{"formula": "Ba3Lu4O9", "sg": "R3", "case": "sheared by +2.25% between the [1-100] and [0001] axes", "xc": "PBEsol", "strain-induced change in total energy [meV/atom]": 1.062, "shearing stress (τ) [GPa]": 0.946}
{"formula": "Ge3Si", "sg": "Pmma", "case": "+1.5% biaxial strain in the (010) plane", "xc": "PBEsol", "strain-induced change in total energy [meV/atom]": 4.697, "average in-plane normal stress (+ tensile, − compressive) [GPa]": 2.251}
{"formula": "baddeleyite-type TiO2", "case": "sheared by +4.5% between the [100] and [010] axes", "xc": "mBEEF", "strain-induced change in total energy [meV/atom]": 6.894, "shearing stress (τ) [GPa]": 5.093}
{"formula": "CsRbCd2P2", "sg": "P4mm", "case": "-0.8% (001) biaxial strain", "xc": "r2SCAN+D4+SOC", "strain-induced change in total energy [meV/atom]": 0.723, "average in-plane normal stress (+ tensile, − compressive) [GPa]": -0.522}
{"formula": "zinc-blende GaAs", "sg": "F-43m", "case": "+1% biaxial strain in the (110) plane", "xc": "PBEsol", "strain-induced change in total energy [meV/atom]": 2.065, "average in-plane normal stress (+ tensile, − compressive) [GPa]": 1.467}
{"formula": "In2S", "sg": "Cmcm", "case": "-1.5% (001) biaxial strain", "xc": "PET-OMat-S (machine-learned potential)", "strain-induced change in total energy [meV/atom]": 2.885, "average in-plane normal stress (+ tensile, − compressive) [GPa]": -1.235}
{"formula": "LiHgBr3", "sg": "C2/m", "case": "-0.5% (001) biaxial strain", "xc": "rVV10", "strain-induced change in total energy [meV/atom]": 0.120, "average in-plane normal stress (+ tensile, − compressive) [GPa]": -0.133}
{"formula": "MnAu2Ga", "sg": "Fm-3m", "case": "uniaxial strain ∥ [110]: +2.4%", "xc": "PBEsol", "remark": "doubtful: a reported test of magnetic order or of stability may not show what is said of it", "strain-induced change in total energy [meV/atom]": 0.004}
{"formula": "sinoite (Si2N2O)", "case": "-0.8% (100) biaxial strain", "xc": "OFR2", "strain-induced change in total energy [meV/atom]": 1.414, "average in-plane normal stress (+ tensile, − compressive) [GPa]": -2.019}
{"formula": "Al2O3", "sg": "R3m", "case": "+1.2% (10-10) biaxial strain", "xc": "PET-MAD-S 1.6+D3(BJ) (machine-learned potential)", "strain-induced change in total energy [meV/atom]": 2.877, "average in-plane normal stress (+ tensile, − compressive) [GPa]": 4.246}
{"formula": "BeZn3S4", "sg": "R3m", "case": "uniaxially strained by +2.4% along [1-100], zero transverse strain", "xc": "PET-OMat-S (machine-learned potential)", "strain-induced change in total energy [meV/atom]": 4.074, "uniaxial tensile stress (negative in compression) [GPa]": 2.837}
{"formula": "PbBrI", "sg": "R-3m", "case": "-1% biaxial strain in the (0001) plane", "xc": "r2SCAN+D3(BJ)", "strain-induced change in total energy [meV/atom]": 0.700, "average in-plane normal stress (+ tensile, − compressive) [GPa]": -0.289}
{"formula": "Al3P2Sb", "sg": "I-4m2", "case": "+1% biaxial strain in the (001) plane", "xc": "PBEsol", "strain-induced change in total energy [meV/atom]": 1.497, "average in-plane normal stress (+ tensile, − compressive) [GPa]": 1.040}
{"formula": "CsCl2", "sg": "I4/mmm", "case": "uniaxial strain ∥ [100]: -1.5%", "xc": "PBEsol", "strain-induced change in total energy [meV/atom]": 0.316, "uniaxial tensile stress (negative in compression) [GPa]": -0.179}
{"formula": "LuIr", "sg": "P63/mmc", "case": "-2.4% uniaxial strain along [0001]", "xc": "PBEsol", "remark": "doubtful", "strain-induced change in total energy [meV/atom]": 4.379}
{"formula": "KNbO3", "sg": "Amm2", "case": "+2.4% biaxial strain in the (001) plane", "xc": "MACE-MPA-0 (machine-learned potential)", "strain-induced change in total energy [meV/atom]": 12.69, "average in-plane normal stress (+ tensile, − compressive) [GPa]": 5.954}
{"formula": "scheelite-type ScVO4", "sg": "I4_1/a", "case": "+1.5% (001) biaxial strain", "xc": "r2SCAN", "strain-induced change in total energy [meV/atom]": 4.893, "average in-plane normal stress (+ tensile, − compressive) [GPa]": 4.864}
{"formula": "MgCdPt2In2", "sg": "P-4m2", "case": "+2% biaxial strain parallel to (001), zero out-of-plane strain", "xc": "HSE06", "remark": "doubtful", "strain-induced change in total energy [meV/atom]": 9.555}
{"formula": "YGaAl3N5", "sg": "Imm2", "case": "+1% biaxial strain in the (100) plane", "xc": "PBEsol", "strain-induced change in total energy [meV/atom]": 2.710, "average in-plane normal stress (+ tensile, − compressive) [GPa]": 3.608}
{"formula": "Al2PSb", "sg": "Pmc21", "case": "+0.5% biaxial strain in the (001) plane", "xc": "PBEsol", "strain-induced change in total energy [meV/atom]": 0.528, "average in-plane normal stress (+ tensile, − compressive) [GPa]": 0.727}
{"formula": "Ca2Mg2Au4AlGa", "sg": "C222", "case": "-1.5% (010) biaxial strain", "xc": "PBEsol", "strain-induced change in total energy [meV/atom]": 2.436, "average in-plane normal stress (+ tensile, − compressive) [GPa]": -1.336}
{"formula": "NaLi2BiI6", "sg": "R3", "case": "+3% biaxial strain in the (0001) plane, other dimensions held", "xc": "PET-OMat-S (machine-learned potential)", "strain-induced change in total energy [meV/atom]": 6.626, "average in-plane normal stress (+ tensile, − compressive) [GPa]": 0.894}
{"formula": "BaSeSO6", "sg": "R3", "case": "+1.6% biaxial strain parallel to (0001), zero out-of-plane strain", "xc": "r2SCAN+D3(BJ)", "strain-induced change in total energy [meV/atom]": 1.759, "average in-plane normal stress (+ tensile, − compressive) [GPa]": 0.839}
{"formula": "Hf2GeN4", "sg": "I-42d", "case": "uniaxial strain ∥ [001]: +1.2%", "xc": "r2SCAN+D3(BJ)-ATM+SOC", "strain-induced change in total energy [meV/atom]": 1.397, "uniaxial tensile stress (negative in compression) [GPa]": 2.907}